DFT results

With GFN1-xTB (tight binding), we obtain for PtS (P42/mmc) (+2.25% shear strain between [110] and [001]) (remark: doubtful: it relaxed to a cell whose proportions differ from the given one's by over 8%) a lowest optical phonon frequency at Γ (imaginary shown as negative) of 75.83 cm^-1.

With PET-OMAD-S (machine-learned potential), we obtain for ordered LiBeP$_{0.5}$Sb$_{0.5}$ (P4mm, tetragonal) a lowest optical phonon frequency at Γ (imaginary shown as negative) of 109.7 cm^-1.

With hybrid DFT (HSE06), we obtain for PbTa$_2$ (I4/mmm, tetragonal) ((110) plane strained biaxially by -3.6%) a lowest optical phonon frequency at Γ (imaginary shown as negative) of 118.0 cm^-1.

Calculations on TiSi$_2$C$_3$ (P6$_3$mc, hexagonal) with PET-MAD-S 1.6 (machine-learned potential) yield a lowest optical phonon frequency at Γ (imaginary shown as negative) of 87.93 cm^-1, a lattice thermal conductivity at room temperature, averaged over x, y and z of 161.0 W/mK, a basal-plane (⊥ c) lattice thermal conductivity at room temperature of 197.1 W/mK, a c-axis lattice thermal conductivity at room temperature of 88.76 W/mK and a direction-averaged lattice contribution to the thermal conductivity at room temperature with every element isotopically pure of 184.8 W/mK.

With hybrid DFT (HSE06), we obtain for BaAu2PbTe4 (I222) (on the lattice of BaAu2GeTe4) a lowest optical phonon frequency at Γ (imaginary shown as negative) of 16.08 cm^-1.

With PET-OMat-S+D3(BJ) (machine-learned potential), we obtain for Nowotny–Juza ZnLiN (under uniaxial strain of +1% in the [111] direction, other dimensions fixed) a lowest optical phonon frequency at Γ (imaginary shown as negative) of 337.9 cm^-1.

Calculations on AlB5N6 (P3m1) with DFT (PBEsol) yield a lowest optical phonon frequency at Γ (imaginary shown as negative) of 153.8 cm^-1, a lattice thermal conductivity at room temperature, averaged over x, y and z of 226.7 W/mK, a basal-plane (⊥ c) lattice thermal conductivity at room temperature of 295.0 W/mK and a direction-averaged lattice contribution to the thermal conductivity at room temperature with every element isotopically pure of 281.5 W/mK.

With hybrid DFT (HSE06), we obtain for SrTeF$_6$ (C2/m, monoclinic) a lowest optical phonon frequency at Γ (imaginary shown as negative) of 24.05 cm^-1.

With DFT (PBEsol), we obtain for ordered Cs$_{0.2}$K$_{0.8}$H (C2/m, monoclinic) (ε$_{biax}$ = -1.5% in the (001) plane, all other strains zero) a lowest optical phonon frequency at Γ (imaginary shown as negative) of 47.30 cm^-1, a one-third of the trace of the high-frequency dielectric tensor of 3.006 and an orientationally averaged refractive index in the long-wavelength limit of 1.734.

Calculations on Ba2GdSbO6 (Fm-3m) with DFT (PBEsol) yield a lowest optical phonon frequency at Γ (imaginary shown as negative) of -86.12 cm^-1.

Calculations on SnAg$_2$MgS$_4$ (P$\bar{4}$2m, tetragonal) with PET-OMAD-S (machine-learned potential) yield a lowest optical phonon frequency at Γ (imaginary shown as negative) of 34.63 cm^-1.

Calculations on CsKCa2As2 (P4mm) with PET-OMAD-S+D3(BJ) (machine-learned potential) yield a lowest optical phonon frequency at Γ (imaginary shown as negative) of 51.44 cm^-1.

With DFT (PBEsol), we obtain for SnMgPb$_2$S$_4$ (P2/m, monoclinic) a lowest optical phonon frequency at Γ (imaginary shown as negative) of 43.31 cm^-1.

With hybrid DFT (HSE06), we obtain for Ti2Zr4B3C (C2) a lowest optical phonon frequency at Γ (imaginary shown as negative) of 160.5 cm^-1.

With PET-OMAD-S (machine-learned potential), we obtain for GaCuLu (P6$_3$/mmc, hexagonal) a lowest optical phonon frequency at Γ (imaginary shown as negative) of -51.48 cm^-1.

With SevenNet-0 (machine-learned potential), we obtain for HfAgBaNaSe$_4$ (I$\bar{4}$, tetragonal) a lowest optical phonon frequency at Γ (imaginary shown as negative) of 15.76 cm^-1.